crystal  space group  case  functional  SOC-corrected G₀W₀ bandgap (HSE06 starting point) [eV]  CBM spin splitting (G0W0+SOC, HSE06 starting point) [eV]  separation between the CBM and the lowest empty d state in spin-orbit-corrected one-shot GW starting from HSE06 [eV]
TcB6O12  No. 2  start: HSE06  spin-polarised G0W0@HSE06 (with r2SCAN+U's spin-orbit coupling added)  2.36  0.36  0.00